Computed values

| Crystal | Symmetry | Functional | V/N [Å^3/atom] |
|---|---|---|---|
| CsPbGeO3F | P-6m2 | HSE | 21.5 |